shorted FeCAP made of (001)-oriented Pca21 Hf0.5Zr0.5O2 and W(110) electrodes, 8-cation-layer monodomain film, cation-ordered, sharp interfaces, bcc W electrodes strained to the film lattice, 1/2 excess F per terminal cation at the top interface, P referenced to cubic fluorite and directed toward the top electrode by RPBE on r2SCAN+rVV10 geometries (remark: not checked against measurements) => shift of the top interface's electron barrier from the stoichiometric interface's 0.13 eV